DFT results

CsNi(SeH)Se [#11]
functional: DFT-HSE06
calculated E_g (direct): 2.04 eV

magnesium vanadium boride MgV₂B₆ [#191]
functional: DFT-r2SCAN
V/N: 8 Å³/atom